Simulation summary

At the HSE06 on r2SCAN geometries level, an O atom (neighbours Zn at 1.87 Å (which has 4 O), Ga at 1.91 Å (3 O), Zn at 2.00 Å (4 O), Zn at 2.14 Å (5 O); 2.58 Å from the defect) at an O vacancy holding one H (charge -1; as H on metal; the missing O was bonded to 1 Ga and 3 Zn; nearest metals Zn at 1.7 Å, Ga at 1.9 Å, Zn at 1.9 Å, Zn at 2.0 Å and Zn at 3.5 Å) in amorphous GaZnO_x (Ga/Zn = 1/2) (remark: such values missed their lab check; a learned potential made the glass; it may ionize in a larger cell; metals trap two of the electrons, and in HSE06 such forms are almost never as stable as charge +1) shows a NQCC C_Q for ¹⁷O of -3.26 MHz and an EFG tensor asymmetry of 0.78.
At the HSE06 level, a regular Si-Si bond with added F near the interface of SiO2 on relaxed Si0.25Ge0.75(001) (0.7 Å into the Si0.25Ge0.75 from interface 2) (remark: one site in one model) shows a total spin magnetization in charge state +1 of 0.00 μ_B, a distance from the F atom to its nearest bonded neighbor, Si, in the +1 charge state of 1.784 Å and an IAO charge of the F atom, charge state +1 of -0.47 e.
At the r2SCAN+rVV10 level, initially bare Ag(100), after adsorbing 9.0 F per nm² (1.33 nm² cell) (remark: from a provisional projection) shows a mean ICOHP per F–Ag bond, added F with 4 Ag neighbours of -0.70 eV and an ICOBI-derived mean bond order of F–Ag bonds formed by added F having 4 Ag in the first coordination shell of 0.09.
According to PBEsol, B interstitial segregant at the (103)[010] symmetrical tilt grain boundary in C11b-type WSi2 (area per solute atom of 1.00 nm²) (remark: not checked against measurements) has an interstitial segregation energy from bulk WSi2 at the lowest-energy segregation site (negative if exothermic) of -1.49 eV.
At the r2SCAN level, the Ti interstitial in Mo2C [Pbcn] (remark: not checked against measurements) shows a Ti defect formation energy (reference: elemental bulk Ti) of 4.12 eV.
According to ωB97X-V, the oxidative addition reaction Ru(C6H6) + HBr → RuH(C6H6)Br in the gas phase has a Hirshfeld charge q_Ru in reactant 1 of 0.20 e.
According to HSE06 on r2SCAN+rVV10 geometries, AlN in the flat-layer P6_3/mmc-type hexagonal structure (planarity imposed), with Ca on 8.33% and Ti on 8.33% of cation sites (lattice-matched in plane to wurtzite (0001), biaxially strained by +2%, one SQS supercell (Al40Ca4Ti4N48)) (remark: this method missed its lab check) has a calculated band-gap energy (counting any defect levels) of 2.2 eV.
At the DD-RSH-CAM level, the Cr interstitial in Ge4SeS3 [P-1] (ordered alloy) (remark: a lower state may be missing; a less sure level; this method missed its lab check on levels) shows a zero-phonon transition energy for electron capture by the q = +2 defect of 0.81 eV.
According to r2SCAN+rVV10//rev-vdW-DF2, the reaction SiH2Cl2* → SiH2Cl* + Cl* on Si-terminated NiSi2(111) precovered with 5.2 CH2CHCH2 per nm² (1.15 nm² surface supercell) (remark: the same calculation in rev-vdW-DF2 missed its lab check on clean surfaces' barriers; the surface itself rearranges; the layer has a lower arrangement that the search missed; the layer rearranges into a higher form than its reference, and a lower one may exist; the search may have missed a lower arrangement of the layer; the barrier may be too low, as DFT didn't follow the whole path) has a forward barrier Ea,fwd, referenced to the adsorbed reactant of 1.60 eV and a reverse Ea relative to isolated adsorbed products of 2.33 eV.
At the r2SCAN molecular dynamics level, one impact of a neutral 50 eV Ar atom on clean (100) surface of germanium with buckled dimers in a p(2×2) arrangement (polar angle 0°, aim offset 0.1 Å from the middle of the largest open gap between the top atoms, incoming line 1.88 Å from Ge (1.6 Å below top) and 0.26 Å from Ge (3.0 Å below top), 0 K substrate, depths below the host's highest atom, negative above it) (remark: one trajectory, not a mean) shows a total kinetic energy of the slab atoms after 28.4 fs of 8.49 eV, a total kinetic energy of the slab atoms after 58.1 fs of 36.79 eV, a total kinetic energy of the slab atoms after 84.4 fs of 17.30 eV, a total kinetic energy of the slab atoms after 122.5 fs of 3.91 eV, a total kinetic energy of the slab atoms after 147.9 fs of 2.64 eV and a total kinetic energy of the slab atoms after 188.5 fs of 2.63 eV.
According to r2SCAN, the C interstitial in beta-Si3N4 (charge state -2) has a shortest C–N interatomic distance of 1.50 Å, a spring constant for stretching between carbon and the closest nitrogen atom of 16.4 eV/Å², a shortest C–Si interatomic distance of 1.79 Å, a spring constant for stretching between carbon and the closest silicon atom of 17.9 eV/Å², a C–Si distance to the 2nd nearest Si atom of 1.81 Å and a C–Si stretching force constant for the 2nd nearest Si atom of 17.9 eV/Å².
According to transition-state theory on r2SCAN+rVV10, the reaction O-H* + WF6 → O-WF5* + HF (first ligand exchange) on Si0.5Ge0.5(100) surface with every dimer capped by OH at Si and H at Ge, on alternating sides of the row (surface cell area 1.22 nm²) (remark: this method missed its lab check on barriers; one random arrangement of the alloy) has a log10 of the rate constant in s⁻¹ from the adsorbed state at 300 °C of 8.4 and a log10 of the rate constant in s⁻¹ from the adsorbed state at 400 °C of 9.1.
According to r2SCAN on r2SCAN+rVV10 geometries, an N atom (bonded to 2 H and C, and to Ga of the surface; donating an H bond to O) of intact adsorbed aniline on clean (010) surface of β-Ga2O3 (surface coverage 0.73 nm⁻²) (remark: the surface is metastable, as it has a lower form) has a net Bader charge of the nitrogen atom in the ground state of -1.32 e, a Bader charge on N in the core-hole state, including the charge of the hole of -1.27 e and a Bader electrons gained by the adsorbate upon core-hole creation (overestimates the charge transfer) of 0.27.
At the r2SCAN level, Zn on Ti's site in tetragonal BaTiO3 [P4mm] (remark: the perfect host is probably unstable at 0 K) shows a distance of the Zn atom from the lattice site, charge 0 of 0.30 Å.
At the HSE06 ΔSCF on r2SCAN+rVV10 geometries level, a C atom (in C2H6Al; bonded to 3 H and Al; C-Al 1.98 Å) of the adsorbed product of the step AlMe3 → AlMe2* + Me* on clean rutile-TiO2(110) slab (surface coverage 0.87 nm⁻²) (remark: its lab check passed, but had no case like this; the product may have lower forms) shows a C 1s binding energy (referenced to the vacuum level of the adsorbate-free surface, calibrated to one measured line) of 288.78 eV.
At the CCSD(T)//ωB97X-D3(BJ) level, the gas-phase dissociative electron attachment e⁻ + InCl2(NMe3) → InCl(NMe3)⁻ + Cl (remark: not checked against measurements) shows a reaction threshold energy from thermochemistry at 0 K of 2.25 eV.